DFT results

1. barium copper phosphide Ba3Cu4P4 (space group P-3m1, #164), neutral B at an interstitial site (B_i), 33-atom cell: DFT-r2SCAN largest displacement of a host atom 1.716 Å
2. ordered Sn0.375Ge0.625Se0.625Te0.375 (space group Pm, #6), neutral vacancy on the Ge sublattice (V_Ge) (site 2 of 5), 32-atom cell: rVV10 largest displacement of a host atom 1.281 Å
3. HfPt2Ag (space group P4/mmm), neutral C interstitial, 32-atom cell: DFT-r2SCAN largest displacement of a host atom 0.347 Å
4. intermetallic Y4AuAl3 (space group P4/mmm, #123), neutral Y self-interstitial (Y_i), 32-atom cell: DFT-r2SCAN largest displacement of a host atom 2.029 Å
5. ordered Sr0.75Ca0.25O (space group Pm-3m, #221), neutral He at an interstitial site (He_i), 32-atom cell: DFT-HSE06 largest displacement of a host atom 0.208 Å
6. intermetallic Ca8PdAu5 (space group I-4, #82), neutral H at an interstitial site (H_i), 28-atom cell: DFT-r2SCAN largest displacement of a host atom 0.109 Å
7. Hf4TaSe5Te5 (space group P3m1), neutral F interstitial, 45-atom cell: r²SCAN+D3(BJ) largest displacement of a host atom 0.515 Å
8. SrCaAl4O8 (space group Imm2), neutral Al interstitial, 42-atom cell: DFT-HSE06 largest displacement of a host atom 0.960 Å
9. Sr2SiS4 (space group Ama2, #40), neutral Li at an interstitial site (Li_i), 28-atom cell: DFT-HSE06 largest displacement of a host atom 0.811 Å
10. MnCl2Br2 (space group P-1, #2), neutral H at an interstitial site (H_i), 30-atom cell: rVV10 largest displacement of a host atom 0.305 Å
11. platinum zinc arsenide Pt5ZnAs (space group P4/mmm, #123), neutral Pt self-interstitial (Pt_i), 28-atom cell: DFT-r2SCAN largest displacement of a host atom 0.457 Å
12. Ga5InP3As3 (space group Pmm2, #25), neutral O at an interstitial site (O_i), 24-atom cell: DFT-r2SCAN largest displacement of a host atom 0.409 Å
13. VPd6Sb (space group P4/mmm), neutral C interstitial, 32-atom cell: DFT-r2SCAN largest displacement of a host atom 0.333 Å
14. Mo2Ta2CN3 (space group P3m1, #156), neutral Ta-on-Mo antisite (Ta_Mo) (next to 3 C and 3 N), 32-atom cell: DFT-r2SCAN (remark: doubtful: the cells may differ in a second way, such as a distortion that only some of them made, so their differences needn't come from the stated change) largest displacement of a host atom 0.115 Å
15. gold gallium telluride AuGa5Te8 (space group C2, #5), neutral Ga self-interstitial (Ga_i), 56-atom cell: DFT-r2SCAN largest displacement of a host atom 0.251 Å
16. strontium mercury phosphide Sr2HgP2 (space group Cmc2_1, #36), neutral vacancy on the Sr sublattice (V_Sr) (5-fold site), 30-atom cell: DFT-r2SCAN largest displacement of a host atom 0.350 Å